| compound | space group | case | functional | remark | result |
|---|---|---|---|---|---|
| free-standing Hf0.5Zr0.5O2 slab (parent phase: monoclinic P21/c, orientation: (-101), cation layers: 8) | - | 35 Å² in-plane cell with alternate Hf and Zr layers, 3 O removed and 3 NH substituted at each of the two surfaces | r²SCAN on r²SCAN+rVV10 geometries | not checked against measurements | specific surface energy (mean of both faces, relative to the crystal and free NH3 and H2O at 0 K) 2.9 J/m²; E − E_ref (ref.: bulk monoclinic P21/c with isolated NH3 and H2O at 0 K) 799.3 meV per cation; total-energy change per substitution of NH for O on the bare film, with uptake of NH3 and release of H2O (negative when energetically favoured) 1.018 eV |
| Pca2_1 HfO2 (100) slab in vacuum (6 cation layers) | - | P ∥ c, 2 × (O → NH) per face, 25 Å² cell | r²SCAN+rVV10 | not checked against measurements | specific surface energy (mean of both faces, relative to the crystal and free NH3 and H2O at 0 K) 3.3 J/m²; E − E_ref (ref.: bulk monoclinic P21/c with isolated NH3 and H2O at 0 K) 922.3 meV per cation; parent bulk phase energy with the monoclinic (P21/c) bulk set to zero 44.8 meV per cation; total-energy change per substitution of NH for O on the bare film, with uptake of NH3 and release of H2O (negative when energetically favoured) 1.066 eV |
| freestanding (10-10)-oriented α-Al2O3 (corundum structure, R-3c) film 12 cation layers thick | - | reference cell for hkl: 4.8 × 4.8 × 13.0 Å, adsorbate loading per face: 3 HCl per 62 Å² | r²SCAN on r²SCAN+rVV10 geometries | not checked against measurements | specific surface energy (mean of both faces, relative to the crystal and free HCl at 0 K) 0.8 J/m²; energy relative to bulk corundum (α phase, R-3c) and isolated HCl at 0 K 136.1 meV per cation; adsorption energy per HCl relative to the bare film (negative if favorable) -1.986 eV |
| a free-standing (110) film of 4 cation layers cut from rutile (P42/mnm) TiO2 | - | in-plane lattice relaxed, with areas as cut, bare | HSE06 on r²SCAN+rVV10 geometries | not checked against measurements | specific surface energy (mean of both faces) 0.5 J/m²; magnitude of the vacuum-level offset between the two faces 0.00 eV |
| (11-20)-cut slab of B4 (wurtzite, P63mc) GaN with 10 cationic layers and vacuum on both sides | - | under -2% biaxial strain, clean surfaces | LDA on r²SCAN+rVV10 geometries | not checked against measurements | specific surface energy (mean of both faces, relative to the equally strained crystal) 2.2 J/m²; energy relative to the bulk wurtzite (P63mc) phase without strain 373.3 meV per cation; energy of the equally strained crystal that it was cut from relative to the bulk wurtzite (P63mc) phase without strain 3.3 meV per cation; magnitude of the vacuum-level offset between the two faces 0.00 eV |
| Pt2 Si1 | I4/mmm | (103) face, outer planes as cut: Pt/Pt/Si/Pt at depths of 0.0/0.9/1.3/1.8 Å, axes: 4.0 × 4.0 × 6.0 Å | rev-vdW-DF2 | not checked against measurements | specific surface energy (at mid-range chemical potentials) 1.9 J/m²; specific surface energy (Si-poor limit) 1.7 J/m²; specific surface energy (Si-rich limit) 2.2 J/m² |
| free-standing ZrO2 slab (parent phase: monoclinic P21/c, orientation: (111), cation layers: 5) | - | 49 Å² surface cell, 4 O swapped for NH on each of the top and bottom faces | LDA on r²SCAN+rVV10 geometries | not checked against measurements | specific surface energy (mean of both faces, relative to the crystal and free NH3 and H2O at 0 K) 2.9 J/m²; E − E_ref (ref.: bulk monoclinic P21/c with isolated NH3 and H2O at 0 K) 886.1 meV per cation; total-energy change per substitution of NH for O on the bare film, with uptake of NH3 and release of H2O (negative when energetically favoured) 1.044 eV |
| Al5 W1 | P6322 | (0001) face, outer planes as cut: Al3/Al2W/Al3/Al2W at depths of 0.0/2.2/4.4/6.6 Å | rev-vdW-DF2 | not checked against measurements | specific surface energy (at mid-range chemical potentials) 1.4 J/m²; specific surface energy (Al-poor limit) 1.4 J/m²; specific surface energy (Al-rich limit) 1.3 J/m² |
| Hf1 Si1 | Pnma | (101) face, outer planes as cut: Hf/Si/Si/Si at depths of 0.0/0.1/0.4/1.2 Å, axes: 6.9 × 3.8 × 5.2 Å | rev-vdW-DF2 | not checked against measurements | specific surface energy (at mid-range chemical potentials) 2.0 J/m²; specific surface energy (Si-poor limit) 2.2 J/m²; specific surface energy (Si-rich limit) 1.8 J/m² |
| Al1 Ni1 | Pm-3m | (110) face | optB88-vdW//rev-vdW-DF2 | not checked against measurements | specific surface energy 1.6 J/m² |
| a free-standing (110) film of 4 cation layers cut from α-PbO2-type (Pbcn) GeO2 | - | indexed on a 4.3 × 5.3 × 4.8 Å cell, bare | one-shot HSE06 on r²SCAN+rVV10 orbitals and geometries | not checked against measurements | specific surface energy (mean of both faces) 1.3 J/m²; relative energy E_rel (bulk P42/mnm rutile = 0) 444.8 meV per cation; E_bulk(parent crystal) − E_bulk(rutile, P42/mnm) 115 meV per cation |
| TiSi | Pnma | (101) surface, outer planes as cut: Si/TiSi/Ti/Ti at depths of 0.0/0.4/1.4/1.8 Å, axes: 6.5 × 3.6 × 5.0 Å | r²SCAN+rVV10//rev-vdW-DF2 | not checked against measurements | specific surface energy 2.8 J/m² |
| Mo3 Si1 | Pm-3n | (110) face, outer planes as cut: Mo2/Mo2/Mo2/Si2 at depths of 0.0/0.9/1.7/2.6 Å | r²SCAN+rVV10//rev-vdW-DF2 | not checked against measurements | specific surface energy (at mid-range chemical potentials) 3.9 J/m² |
| a free-standing (10-10) film of 6 cation layers cut from wurtzite (P63mc) ZnO | - | 2×1 cell, with 1 × (O added as a peroxide) on each face per 34 Å² cell | r²SCAN+rVV10 | not checked against measurements | specific surface energy (mean of both faces, relative to the crystal and free O2 at 0 K) 1.8 J/m²; energy relative to bulk wurtzite (P63mc) and isolated O2 at 0 K 306.4 meV per cation; reaction energy per O added to the bare film as a peroxide from O2 (negative if favourable) 0.966 eV; magnitude of the vacuum-level offset between the two faces 0.00 eV; ionization potential change ΔI compared with the bare slab (bulk valence band top to vacuum level, both faces averaged) 0.95 eV |
| Pt1 Si1 | Pnma | (201) face, outer planes as cut: Pt/Si/Pt/Pt at depths of 0.0/0.2/0.3/1.3 Å, axes: 5.7 × 3.6 × 6.0 Å | optB88-vdW//rev-vdW-DF2 | not checked against measurements | specific surface energy (at mid-range chemical potentials) 1.7 J/m² |